DFT results

At the rev-vdW-DF2 level, a neutral vacant B site in AlBN₂ (Cm) (32-atom cell, chemical potentials of the pure elements) shows a formation energy of 7.8 eV.

At the r2SCAN level, a neutral In-on-P antisite in InAl2As2P (P3m1) (54-atom cell) (remark: doubtful) shows a net spin moment of the cell of 0.500 μB and a largest spin moment on one atom of 0.035 μB.

According to optB88-vdW, the (11-20) surface of TiS (P-6m2) (11.4 Å film) has a density of states within about 0.2 eV of the Fermi level of 0.662 states/eV per atom.

At the HSE06 level, a Zn-on-Mn substitution in AlMnO₃ (P-1) (on 1 of 6 sublattice sites) shows a theoretical gap between filled and empty levels of 1.954 eV, a net spin moment of the cell of 3 μB and a largest spin moment on one atom of 3.320 μB.